compound	case	functional	remark	result
C₂H₅/η2-CuAl(001) (Al/Cu-terminated, b < c < a setting)	surface cell area 1.23 nm²	RPBE//rev-vdW-DF2	not checked against measurements; the surface itself rearranges; a forced packing, past saturation	E_form per adsorbate (mean, 8.9 nm⁻², reference states CH₄(g), H₂(g)) 2.49 eV
CHC/Rh(100)	surface cell area 1.16 nm²	rev-vdW-DF2	a forced packing, past saturation	E_form per adsorbate (mean, 10.3 nm⁻², reference states CH₄(g), H₂(g)) 3.00 eV; E_form per adsorbate (mean, 11.2 nm⁻², reference states CH₄(g), H₂(g)) 3.26 eV
P adlayer on the mixed Al/Ru-terminated RuAl(110) surface	surface cell area 1.01 nm²	optB88-vdW//rev-vdW-DF2	not checked against measurements; at best metastable in rev-vdW-DF2	E_form per adsorbate (mean, 16.8 nm⁻², reference states PH₃(g), H₂(g)) -0.71 eV
an adlayer of dmap on Al-terminated Ni2Al3(10-11)	1.21 nm² cell, dmap: 1-dimethylamino-2-propoxide	RPBE//rev-vdW-DF2	not checked against measurements	mean formation energy per adsorbate at 0.8 per nm², referenced to CH₄(g), H₂O(g), NH₃(g) and H₂(g) 4.27 eV; mean formation energy per adsorbate at 1.7 per nm², referenced to CH₄(g), H₂O(g), NH₃(g) and H₂(g) 4.43 eV; mean formation energy per adsorbate at 2.5 per nm², referenced to CH₄(g), H₂O(g), NH₃(g) and H₂(g) 4.75 eV; mean formation energy per adsorbate at 4.1 per nm², referenced to CH₄(g), H₂O(g), NH₃(g) and H₂(g) 5.49 eV; mean formation energy per adsorbate at 5.0 per nm², referenced to CH₄(g), H₂O(g), NH₃(g) and H₂(g) 6.04 eV